Computed values

crystal & symmetry & case & functional & remark & result \\
\hline
rhombohedral In$_4$GaAsSb$_4$ & R3m & at 6 gigapascals & PBEsol & - & density of states within about 0.2 eV of the Fermi energy 0.036 states/eV per atom \\
Sc2C & P63mc & - & HSE06 & - & density of states within about 0.2 eV of the Fermi energy 0.420 states/eV per atom \\
tetragonal Ti$_3$TaIn$_2$ & P4/mmm & at 10 gigapascals & LDA & - & density of states within about 0.2 eV of the Fermi energy 0.647 states/eV per atom \\
orthorhombic SrPtSb$_2$ & Cmmm & - & HSE06 & - & density of states within about 0.2 eV of the Fermi energy 0.135 states/eV per atom; modulus of rigidity (Hill average) 24.65 GPa; VRH Young's modulus 64.71 GPa; isotropic Poisson ratio (VRH) 0.312; polycrystalline P-wave velocity 3.355 km/s; isotropic aggregate V$_S$ 1.752 km/s \\
orthorhombic Sr$_2$Cu$_2$In & Immm & - & rev-vdW-DF2 & - & density of states within about 0.2 eV of the Fermi energy 0.547 states/eV per atom \\
cubic TaNi$_5$ & F$\bar{4}$3m & -2.4% [111] uniaxial strain & optB88-vdW & - & density of states within about 0.2 eV of the Fermi energy 0.722 states/eV per atom \\
orthorhombic W$_2$IrPt & Cmmm & - & LDA & - & density of states within about 0.2 eV of the Fermi energy 0.581 states/eV per atom; mean Fermi velocity ⟨v$_F$⟩ 4.891 10⁵ m/s \\
monoclinic LaAu$_2$Sn$_2$ & P2$_1$/m & - & PBEsol & doubtful & density of states within about 0.2 eV of the Fermi energy 0.398 states/eV per atom \\
orthorhombic Pt$_3$Au & Cmmm & - & TM & - & density of states within about 0.2 eV of the Fermi energy 1.180 states/eV per atom \\
hexagonal Zr$_5$Ta & P$\bar{6}$2m & - & HSE06 & doubtful: differences from other cells or methods may come from unequal k-meshes, smearings or other settings & density of states within about 0.2 eV of the Fermi energy 0.957 states/eV per atom \\
orthorhombic TiRhNiCu & Pmmm & - & r2SCAN & - & density of states within about 0.2 eV of the Fermi energy 0.253 states/eV per atom; mean Fermi velocity ⟨v$_F$⟩ 3.181 10⁵ m/s \\
orthorhombic Nb$_2$PdSi$_2$ & Immm & +0.75% [100] uniaxial strain & r2SCAN & - & density of states within about 0.2 eV of the Fermi energy 0.303 states/eV per atom; strain energy per atom 0.592 meV/atom; σ$_{uniaxial}$ (tensile > 0) 1.739 GPa \\